DFT results

## the reaction Ru(EtCp)2(g) + AlH3(N(CH3)3)(g) → RuAl(s) + 2 cyclo[C(CHCH3)CHCHCHCH](g) + N(CH3)3(g) + 5/2 H2(g)
CCSD(T) with measured sublimation enthalpies and rev-vdW-DF2's formation energy of the solid results
enthalpy change of the reaction at 298 K: 1.64 eV

## gas-phase reaction Ir(EtCp)(cod) → Ir(cod) + EtCp, cod: 1,5-cyclooctadiene
ωB97M-V//PBE0-D3(BJ) results
remark: not checked against measurements
reaction enthalpy at 298 K: 481.6 kJ/mol

## 4H-carborundum, Ga at the C position, 4H, C(h) site, q = -1
r2SCAN results
Ga off-centering distance d_off: 0.00 Å

## the reaction CH3NCH2* → CH3N* + CH2* on Al-terminated Al3Ta(110)
RPBE//rev-vdW-DF2 results
remark: not checked against measurements
Δ_rE for separately adsorbed species: -0.71 eV

## Si2N2O (Cmc21), As migration by the interstitial mechanism, path: the lowest for long-range travel along one line, charge -1
r2SCAN results
remark: not checked against measurements
migration energy ΔE_m: 0.80 eV

## SiF3SiF2 + F⁺ + 2e⁻ channel in the electron ionization of gas-phase Si2F6, parent molecule: hexafluorodisilane
r²SCAN-D4//ωB97X-D3(BJ) results
remark: not checked against measurements
thermochemical threshold E_th(0 K): 24.20 eV

## cobalt disilicide (CoSi2) (Fm-3m), Ir at the Si position
r²SCAN + defect scattering theory results
remark: not checked against measurements
residual resistivity increase per at.% of defects, dilute limit: 26.6 μΩ cm per at.%

## SiMe3F adsorbed on bare NiSi(010), in the setting Pnma, whose b is the shortest axis, molecular adsorbate, areal density 0.89 nm⁻²
r²SCAN+rVV10 results
remark: the thin slab distorts; the surface is metastable, as it has a lower form; at best metastable, as a reacted form is lower in r2SCAN+rVV10
Q_Bader(adsorbate), net: -0.04 e
ΔWF on adsorption: -0.81 eV

## GaN (wurtzite), In content 8.33% of cation sites, (0001) thin film under +3% biaxial strain, one quasirandom Ga44In4N48 supercell
PBEsol results
remark: not checked against measurements
a-axis lattice constant: 3.308 Å
c: 5.148 Å

## reaction HfCl(OH)3(g) + e⁻ → Hf(OH)3⁻(g) + Cl(g)
r²SCAN-D4//ωB97X-D3(BJ) results
remark: not checked against measurements
thermochemical threshold E_th(0 K): 5.02 eV

## bare Co(0001), reaction [C5H14NSi]* + HfCl4 → Cl* + [C5H14NSi]HfCl3* at a full inhibitor layer of (dimethylamino)trimethylsilane (bound by SiMe3(NMe2) → SiC5H14N* + ½ H2; 2.0 per nm²), 1.47 nm² cell
optB88-vdW//r²SCAN+rVV10 results
remark: not checked against measurements
ΔE, separated reactants → adsorbed products: -1.98 eV

## isolated Sn⁰–Cs⁰ atom pair, state: lowest found, energy reference: free atoms
scalar-relativistic Hartree-Fock results
remark: not checked against measurements
E_int at R = 0.35 Å: 9877.9 eV
E_int at R = 0.4 Å: 6933.0 eV
E_int at R = 0.45 Å: 5000.6 eV
E_int at R = 0.5 Å: 3698.5 eV
E_int at R = 0.6 Å: 2081.9 eV
E_int at R = 0.7 Å: 1243.0 eV

## niobium monophosphide (NbP) (I4_1md), freestanding (112) thin film (t = 1.09 nm), [11-1] transport at 300 K, 10 atomic planes, top and bottom surfaces differ, upper one terminated by Nb
PBEsol on rescaled r²SCAN geometries results
remark: not checked against measurements; functionals differ widely on its moments
ballistic electrical conductance per unit transverse length: 2.39 G₀/nm
ballistic conductance per unit cross-sectional area: 0.170 ×10¹⁵ S/m²
(G_bal/A)/(G_bal/A)_bulk: 4.43
σ/σ_bulk in the constant relaxation time approximation with τ = τ_bulk: 2.45

## gas-phase abstraction pathway from MoO2F2 + CH3 to MoO2F + CH3F
ωB97M-V//ωB97X-D3(BJ) results
remark: this method missed its lab check on activation energies
enthalpy of the doublet transition state relative to the separated reactants at 298 K: 105.7 kJ/mol

## gaseous FSO3H, name: fluorosulfonic acid
ωB97X-D3(BJ) results
r(S-F): 1.558 Å
shortest distance between bonded sulfur and oxygen atoms: 1.415 Å
longest S–O bond length: 1.568 Å
bond length r(O-H): 0.969 Å

## Al-doped antipolar o-ZrO2 (Pbca), Al on 6.25% of cation sites, 1.56% compensating and 3.12% uncompensated V_O as fractions of O sites, no applied stress, one SQS realization with cell contents Zr30Al2O61
r²SCAN+rVV10 results
effective number of nearest neighbors of Al: 4.9
average bond length of Al: 1.904 Å
effective number of nearest neighbors of Zr: 6.5
average bond length of Zr: 2.140 Å
effective number of nearest neighbors of O: 3.3
average bond length of O: 2.121 Å

## splitting of adsorbed SiCl2N(C(CH3)(NCH3))(CH3) into surface-bound SiCl2 and N,N'-dimethylacetamidinate fragments on the NiSi2(111) face terminated by silicon, Me-amd: N,N'-dimethylacetamidinate
r²SCAN+rVV10//rev-vdW-DF2 results
remark: not checked against measurements
Δ_rE for separately adsorbed species: 0.23 eV

## Si(111) with every atop Si site capped by one H atom, ordered monolayer of the alkene C4H8 (Si-H* + R-CH=CH2 → Si-CH2CH2R*, R = ethyl), areal density 5.21 nm⁻², 2-molecule supercell
BEEF-vdW on rev-vdW-DF2 geometries results
remark: not checked against measurements
average reaction energy per adsorbate (uncoated surface and gas as reference, negative = favourable): -0.91 eV

## clean TiN(100), surface Ti atom (bonded to 5 N, and to Cl of the adsorbate; level with the adsorbate-free surface's top heavy atom; one of 4 alike) beside intact adsorbed ZrCl4, 0.86 nm⁻² coverage
r²SCAN ΔSCF on r²SCAN+rVV10 geometries results
remark: its lab check passed, but had no case like this
Ti 2p3/2 chemical shift referenced to the substrate's own Ti 2p3/2 line: 0.09 eV
Ti 2p3/2 XPS shift due to initial-state effects, measured from the substrate's own peak: 0.15 eV
Ti 2p3/2 XPS shift due to final-state effects, measured from the substrate's own peak: -0.06 eV

## H-capped germanium (100)-(2×1) surface, one H on each atom of the dimers, butanethiol adsorbed, 1.28 nm² periodic slab model
ωB97M-V//r²SCAN+rVV10 results
remark: not checked against measurements
molecular adsorption energy, E(surface + molecule) − E(surface) − E(molecule): -0.49 eV

## the gas-phase dissociative ionization e⁻ + BBr3(NCMe) → BBr2(NCMe)⁺ + Br + 2 e⁻, NCMe: acetonitrile
PBE0-D3(BJ)//ωB97X-D3(BJ) results
remark: not checked against measurements
thermochemical threshold E_th(0 K): 9.28 eV

## low-density amorphous InGaZnO4 (4.75 g/cm³), In atom (bonded to 5 O; 2.58 Å from the defect) at interstitial H (charge +1; as a hydroxyl; nearest metals In at 2.6 Å, In at 2.6 Å, Zn at 2.8 Å, In at 2.8 Å and Zn at 3.0 Å)
HSE06 on r²SCAN geometries results
remark: such values missed their lab check, which had only other elements; a learned potential made the glass
¹¹⁵In nuclear quadrupole coupling constant (C_Q): -188 MHz

## amorphous InZnO_x (In/Zn = 2/1), In atom (with a share of the trapped electrons; neighbours O at 2.04, 2.18 and 2.31 Å; nearest metal In at 2.71 Å; 3.06 Å from the defect) at interstitial H (charge -1; as a hydroxyl; nearest metals Zn at 2.2 Å, In at 2.6 Å, Zn at 2.9 Å, In at 3.1 Å and In at 3.1 Å)
r²SCAN ΔSCF results
remark: not checked against measurements; a learned potential made the glass; the structure isn't a minimum in HSE06; it may ionize in a larger cell; metals trap two of the electrons, and in HSE06 such forms are almost never as stable as charge +1; includes a lasting rearrangement of the glass; without the cell's charged background, about 0.2 eV higher per unit of positive charge
indium 3d core-level binding energy minus its mean value in the film without defects: -0.11 eV

## the reaction BHOH* → BOH* + H* on Ru(0001)
rev-vdW-DF2 results
transition-state B–H bond length for the bond being broken: 1.82 Å
ν_imag of the transition state (magnitude, slab frozen): 198 cm⁻¹
q_Bader(ads) at the TS: -0.01 e
ZPE(TS) − ZPE(reactant state): -0.04 eV